CsRbKSb [F-43m] by HLE17 -> electron effective mass m* 0.20 m₀
IBr3Cl4 [Pm] by rVV10 (remark: doubtful) -> electron effective mass m* 2.12 m₀
RbSrIrH6 [F-43m] by DFT (PBEsol) -> electron effective mass m* 0.67 m₀
Na<sub>2</sub>LiH<sub>3</sub>I<sub>2</sub>ClBr<sub>3</sub> [P1] by DFT (PBEsol) -> electron effective mass m* 0.36 m₀
Sr2LaNbO6 [I4/m] by DFT (PBEsol) -> electron effective mass m* 0.86 m₀
Rb2Ca2PAs [P4mm] by DFT-LDA -> electron effective mass m* 0.25 m₀
Cd<sub>4</sub>BeSe<sub>2</sub>Te<sub>3</sub> [Imm2] by DFT (PBEsol) -> electron effective mass m* 0.08 m₀
SnGeSi<sub>2</sub>O<sub>8</sub> [Cmm2] by DFT (PBEsol) -> electron effective mass m* 0.31 m₀
CsRbLiInH6 [P3m1] by DFT (PBEsol) -> electron effective mass m* 0.44 m₀
BaSr<sub>2</sub>Al<sub>4</sub>O<sub>9</sub> [R-3m] by DFT (PBEsol) -> electron effective mass m* 0.50 m₀
Fr<sub>2</sub>MoOCl<sub>5</sub> [I4mm] by DFT (PBEsol) -> electron effective mass m* 1.82 m₀
CaAu<sub>2</sub>GeS<sub>4</sub> [I222] by DFT (PBEsol) (remark: doubtful: it relaxed to a cell whose proportions differ from the given one's by over 8%) -> electron effective mass m* 0.30 m₀
Sc2InYN4 [Cm] by r2SCAN meta-GGA -> electron effective mass m* 0.42 m₀
Y2H2O2SeS [Pm] by r2SCAN meta-GGA -> electron effective mass m* 2.19 m₀
Na<sub>2</sub>HOCl [P2<sub>1</sub>/m] by DFT (PBEsol) -> electron effective mass m* 0.42 m₀
In<sub>2</sub>Ga<sub>2</sub>Al<sub>3</sub>As<sub>7</sub> [R3m] by DFT (PBEsol) (remark: doubtful: the gap is so narrow that the bands may be inverted) -> electron effective mass m* 0.04 m₀